compound	space group	system	experiment	functional	remark	result
Sc$_4$BSb$_2$	I4/mmm	-	-	rSCAN	doubtful: it includes the strain energy of another functional's geometry	formation energy per atom -0.91 eV/atom
Ag$_3$PSe$_4$	Pmn2$_1$	(001) in-plane biaxial strain of +1.5%	-	PET-OMat-S+D3(BJ) (machine-learned potential)	-	atomic volume 24.0 A^3/atom
FeBiO	R-3m	-	-	GAM	doubtful: it includes the strain energy of another functional's geometry	formation energy per atom -0.42 eV/atom
UO$_3$	P6/mmm	-	UO3 (phase not stated): band gap 2.3 eV	SCAN+rVV10	-	calculated E$_{gap}$ 0.63 eV
IrPtCuAl$_3$	Pmm2	-	-	DFT-PBEsol	-	mean density of states in a window of roughly ±0.2 eV centred on E$_F$ 0.513 states/eV per atom
Ba$_2$HfZrF$_{12}$	C222	-	-	hybrid DFT (HSE06)	-	calculated E$_{gap}$ 8.86 eV
Hf$_3$Te$_2$	I4/mmm	+2.25% strain applied along the [100] axis	-	vdW-DF2	-	calculated E$_{gap}$ 0.00 eV
Ga2TeSe4	I4/m	+2% uniaxial strain along [001]	-	CAM-B3LYP	-	calculated E$_g$^dir 4.988 eV; E(ε) − E(0) 2.460 meV atom⁻¹; tension-positive uniaxial stress 1.512 GPa
TaVSSe$_3$	P3m1	-	-	rev-vdW-DF2	-	mean density of states in a window of roughly ±0.2 eV centred on E$_F$ 0.568 states/eV per atom; spin polarization around the Fermi energy -4.71 %; largest local spin magnetic moment μ$_{spin}$ 0.588 Bohr magnetons
Sn$_2$Sb$_3$O$_{10}$	C2/m	-	-	DFT (r2SCAN)	-	mean density of states in a window of roughly ±0.4 eV centred on E$_F$ 0.186 states/eV per atom
MnFe$_3$Pd	I4mm	-	-	PET-OMat-S (machine-learned potential)	-	G$_H$ 48.70 GPa; Hill-averaged Young's modulus 128.4 GPa; C$_{11}$ 153.9 GPa; C$_{12}$ 81.10 GPa; C$_{13}$ 111.1 GPa; C$_{33}$ 152.9 GPa
PbMg2Se2Te	Immm	+2.25% uniaxial strain along [001], other dimensions held	-	mTASK	-	directionally averaged hole effective mass (harmonic mean) 0.152 m_0
PdHgIn$_4$	Fd$\bar{3}$m	-	-	DFT-PBEsol	-	atomic volume 23.8 A^3/atom
PdNiSn$_4$	P4/mmm	+1.5% strain applied along the [001] axis	-	DFT (r2SCAN)	-	average Poisson strain -0.452 %
VCrB2	P-1	-	-	DFT (r2SCAN)	-	mass per unit volume 6.019 g/cm^3; average nearest-neighbour interatomic distance 1.972 angstrom; lattice parameter a 4.216 angstrom; lattice parameter b 5.948 angstrom; unit cell dimension c 6.567 angstrom
A15 Ti$_3$Pt	-	-	-	DFT (r2SCAN)	-	bulk modulus B$_0$ 170 GPa